Computed values

lithium aluminum chloride (Li5AlCl8) (space group Cmmm) | DFT (r2SCAN) | shear modulus 16 GPa | Young's modulus 41 GPa